Formula & Symmetry & Case & Theory & Remark & Result \\
\hline
(010) Ag4SeTe surface & #7 & 4.3 Å slab & PBEsol+D3(BJ) & doubtful: it includes the strain energy of another functional's geometry & E_surf 0.9 J m⁻² \\
AlGaPAs & #25 & neutral As self-interstitial, 32-atom host supercell & PBEsol & - & max. displacement of host atoms 1.334 angstrom \\
(100) AlGaAs2 surface & #31 & 6.1 Å slab & PBE & - & average nearest-neighbor distance 2.466 angstrom; slab thickness d between the centres of the outermost atoms 4.509 angstrom; smallest interatomic separation 2.440 angstrom \\
(100) ThGeTe surface & #139 & 4.2 Å slab & r²SCAN & doubtful: the cells may differ in a second way, such as a distortion that only some of them made, so their differences needn't come from the stated change & E_surf 0.8 J m⁻² \\
(11-20) CoAl surface & #187 & 8.1 Å slab & CHGNet 0.3.0 (machine-learned potential) & - & E_surf 1.6 J m⁻² \\
alpha-TiCl3 & - & - & HSE06 & - & maximum local spin moment 0.886 Bohr magnetons \\
(110) B1 CsF surface & - & 12.6 Å slab & LDA & - & conduction band minimum below the vacuum level 1.0 eV \\
MgO & - & (10-10) film, about 12 Å thick, with Zn for the outermost Mg & PBE & - & calculated band gap 2.2 eV \\
MoVSTe3 & #156 & As dopant on a Te site (site 2 of 3), substitution level 1/12 & rVV10 & - & near-Fermi-level density of states (DOS, window half-width ≈ 0.4 eV) 0.408 states/eV per atom; spin polarization ratio near the Fermi energy -1.56 %; cell spin magnetic moment 3.022 Bohr magnetons; maximum local spin moment 0.818 Bohr magnetons \\
(11-20) PbCaS2 surface & #166 & 8.1 Å slab & PBEsol & - & calculated minimum direct band gap 1.892 eV \\
Co3Ir & P63/mmc & (0001) surface, 4.1 Å film & CHGNet 0.3.0 (machine-learned potential) & - & E_surf 1.5 J m⁻² \\
SnInAg2 & #11 & - & r²SCAN & doubtful: it includes the strain energy of another functional's geometry & formation enthalpy 0.1 eV/atom \\
WMoHf2O10 & #8 & Zr dopant on a Hf site (site 2 of 2), substitution level 1/4 & r²SCAN & doubtful: the average over energy may be far from the value at the Fermi level itself, and can even change the other way & near-Fermi-level density of states (DOS, window half-width ≈ 0.4 eV) 0.006 states/eV per atom \\
(11-20) ZnMgTe2 surface & #160 & 4.4 Å slab & PET-OMat-S (machine-learned potential) & - & E_surf 0.2 J m⁻² \\
Ga6Te4SeS & #8 & - & LDA & - & hole eff. mass (directional harmonic avg.) 0.393 m0 \\
ZrHfO4 & #7 & neutral Zr vacancy, 24-atom supercell, referenced to the pure elements & PBE & doubtful & defect formation enthalpy ΔHf 15.5 eV \\